{"formula": "Nb₂Cu₃Al", "sg": "No. 194", "xc": "DFT-PBEsol", "calculated band gap Eg [eV]": 0.0}
{"formula": "ScAgCd₂", "sg": "No. 225", "xc": "DFT (LDA)", "V/N [A^3/atom]": 18}
{"formula": "rock salt titanium carbide", "case": "-1% strain applied along the [110] axis", "xc": "PET-OMAD-S (machine-learned potential)", "E(ε) − E(0) [meV per atom]": 1.184, "tension-positive uniaxial stress [GPa]": -3.775}
{"formula": "P8Te9", "sg": "R-3m", "xc": "r²SCAN+D3(BJ)", "formation energy [eV per atom]": 0.2}
{"formula": "KHSe", "sg": "P21/m", "xc": "AFQMC", "cohesion energy [eV per atom]": 2.760}
{"formula": "Zr3TiC2Sn2", "sg": "P3m1", "case": "+3.6% uniaxial strain along [11-20]", "xc": "DFT (LDA)", "N(E) within ~0.2 eV of EF [states/eV per atom]": 0.438}
{"formula": "La₂Ni₄GeSb₃", "sg": "No. 115", "xc": "DFT (LDA)", "remark": "doubtful: it includes the strain energy of another functional's geometry", "formation energy [eV per atom]": -0.7}
{"formula": "In₂Ga₅P₅Sb₂", "sg": "No. 160", "xc": "SevenNet-0 (machine-learned potential)", "V/N [A^3/atom]": 25}
{"formula": "Co₅AlCu", "sg": "No. 107", "case": "(001) biaxial strain, ε = +1.6%", "xc": "MACE-MPA-0 (machine-learned potential)", "V/N [A^3/atom]": 11}
{"formula": "MoMn₃Te₄", "sg": "No. 215", "xc": "MACE-MPA-0 (machine-learned potential)", "softest optical mode frequency at q = 0 (negative if unstable) [cm^-1]": -46.06}
{"formula": "Ti2V3Fe", "sg": "R-3m", "xc": "DFT-r2SCAN", "a [Å]": 5.032, "lattice parameter c [Å]": 11.51, "crystallographic density Dx [g/cc]": 6.010, "mean distance to the closest neighbouring atom [Å]": 2.538}
{"formula": "Al₂CF₂", "sg": "No. 166", "xc": "TASK", "electron band mass [m0]": 0.54}